## H abstraction from adsorbed SiH3N(C(CH3)(NCH(CH3)2))(CH(CH3)2) to give adsorbed SiH2N(C(CH3)(NCH(CH3)2))(CH(CH3)2) and adsorbed H on the Ni/Si-terminated NiSi(010) surface (axes b < a < c)
r2SCAN+rVV10//rev-vdW-DF2 results
remark: not checked against measurements; a lower, chelated state may have been missed
ΔE of reaction with adsorbates at infinite separation: -0.86 eV